DFT-r2SCAN gives the 193Ir Mössbauer spectrum of Sr2Ir4GeSb3 in P-4m2 a mean isomer shift against Ir metal of -0.51 mm/s.

DFT-r2SCAN predicts that the 193Ir Mössbauer spectrum of WIr3 in Pmmn has a mean isomer shift against Ir metal of 0.39 mm/s.

DFT-r2SCAN gives the 193Ir Mössbauer spectrum of Ir3Te2Se4 in C2/m a mean isomer shift against Ir metal of -0.64 mm/s.

DFT-r2SCAN predicts that the 193Ir Mössbauer spectrum of intermetallic RhIr7 in Fm-3m has a mean isomer shift against Ir metal of 0.12 mm/s.

DFT-r2SCAN gives the 193Ir Mössbauer spectrum of LaSc2Ir9 in R-3m a mean isomer shift against Ir metal of 0.94 mm/s.

DFT-r2SCAN predicts that the 193Ir Mössbauer spectrum of intermetallic FeIr3 in Imm2 has a mean isomer shift against Ir metal of 0.32 mm/s.

DFT-r2SCAN predicts that the 193Ir Mössbauer spectrum of Mn2Ir5SnB2 in P4/mbm has a mean isomer shift against Ir metal of -0.71 mm/s.

DFT-r2SCAN gives the 193Ir Mössbauer spectrum of intermetallic Ir6ZnGa5 in Cmmm a mean isomer shift against Ir metal of -1.26 mm/s.

DFT-r2SCAN gives the 193Ir Mössbauer spectrum of intermetallic MoRhIr6 in P-6m2 a mean isomer shift against Ir metal of 0.31 mm/s.

DFT-r2SCAN gives the 193Ir Mössbauer spectrum of intermetallic Ni3Ru2Ir4 in C2/m a mean isomer shift against Ir metal of 0.83 mm/s.

DFT-r2SCAN predicts that the 193Ir Mössbauer spectrum of intermetallic Ti6NbIr5 in Immm has a mean isomer shift against Ir metal of 1.39 mm/s.

DFT-r2SCAN gives the 193Ir Mössbauer spectrum of intermetallic CaIr6In6 in Immm a mean isomer shift against Ir metal of -0.81 mm/s.

DFT-r2SCAN predicts that the 193Ir Mössbauer spectrum of intermetallic Ca2Ir2GaAl3 in Cm has a mean isomer shift against Ir metal of 1.21 mm/s.

DFT-r2SCAN gives the 193Ir Mössbauer spectrum of intermetallic Ru2Ir3Zn in P4/mmm a mean isomer shift against Ir metal of 0.46 mm/s.

DFT-r2SCAN predicts that the 193Ir Mössbauer spectrum of Mg4Ir7Si6 in Im-3m has a mean isomer shift against Ir metal of 0.00 mm/s.

DFT-r2SCAN gives the 193Ir Mössbauer spectrum of Fe2CoIr9 in P4/mmm a mean isomer shift against Ir metal of 0.40 mm/s.

DFT-r2SCAN gives the 193Ir Mössbauer spectrum of SrIr2InSn in P4/nmm a mean isomer shift against Ir metal of -0.17 mm/s.

DFT-r2SCAN predicts that the 193Ir Mössbauer spectrum of intermetallic Ir3Pt in R-3m has a mean isomer shift against Ir metal of -0.07 mm/s.

DFT-r2SCAN predicts that the 193Ir Mössbauer spectrum of iridium zinc silicide (Ir6Zn5Si) in Immm has a mean isomer shift against Ir metal of -1.09 mm/s.

DFT-r2SCAN gives the 193Ir Mössbauer spectrum of scandium iridium silicide (Sc4Ir7Si6) in Im-3m a mean isomer shift against Ir metal of 0.20 mm/s.

DFT-r2SCAN gives the 193Ir Mössbauer spectrum of intermetallic Ir8Pd in I4/mmm a mean isomer shift against Ir metal of 0.05 mm/s.

DFT-r2SCAN predicts that the 193Ir Mössbauer spectrum of lanthanum iridium germanide (LaIr6Ge4) in P-6m2 has a mean isomer shift against Ir metal of -1.06 mm/s.

DFT-r2SCAN gives the 193Ir Mössbauer spectrum of MgHf2FeIr2Al2 in P-4m2 a mean isomer shift against Ir metal of 1.01 mm/s.

DFT-r2SCAN predicts that the 193Ir Mössbauer spectrum of intermetallic VWIr6 in P4/mmm has a mean isomer shift against Ir metal of 0.52 mm/s.